With r2SCAN, we obtain for SmPdZn (P6̄2m) a L* (CIELAB colour) of 78, a CIELAB a* of -2, a CIE 1976 b* coordinate of 6 and a CIELAB chroma C* of 7.
With r2SCAN+rVV10 shifted to the HSE06 gap, we obtain for C₃₄H₂₀ (C2) a n(0) of 1.93, an electronic dielectric constant of 3.71, a refractive index n (λ = 589 nm) of 2.08, a birefringence Δn at long wavelengths of 0.480, a birefringence at 589 nm of 0.616 and a ν_d of 5.4.
With r2SCAN shifted to the HSE06 gap, we obtain for Rb4LiPu3O12 (Fmm2) a theoretical absorption onset energy minus bandgap of 0.28 eV, an E_onset (direct absorption, α = 10/μm) of 2.64 eV, an α_direct at λ = 589 nm of 0.00 per μm and a theoretical maximum power conversion efficiency of a 0.5 μm thick solar cell from direct absorption of 10.5 %.
With r2SCAN+U, we obtain for Cu₃TaNbO₈ (P1) a number of 2p electrons per oxygen atom in filled states of 5.0 and a DOS-weighted average of E − E_VBM over occupied O 2p states of -2.88 eV.
With r2SCAN, we obtain for La₆Mg₂CoN (I4/m) a plasma frequency of 2.11 eV, an rms electron group velocity at E_F of 2.15 ×10⁵ m/s, a ρ_0λ product of 25.8 ×10⁻¹⁶ Ω m², a plasma frequency along the direction where it is lowest of 1.80 eV, a largest intraband plasma frequency of 2.25 eV and a resistivity–mean free path product along the best axis of 23.1 ×10⁻¹⁶ Ω m².
With r2SCAN+U, we obtain for Cu2NiV3(PO4)6 (P1) an elastic stiffness C44 of 59.3 GPa, an elastic stiffness C55 of 51.1 GPa, an elastic stiffness C66 of 54.6 GPa, an elastic stiffness C14 of -4.8 GPa, an elastic stiffness C15 of -7.4 GPa and an elastic stiffness C16 of -12.5 GPa.
With r2SCAN, we obtain for Ni₂PtZn (I4/mmm) a L* (CIELAB colour) of 85, a CIELAB a* of -1, a CIE 1976 b* coordinate of 5 and a CIELAB chroma C* of 5.
Calculations on Co₇Ni₂ (P3̄1m) with r2SCAN yield a total magnetic moment per atom of 1.58 μ_B/atom.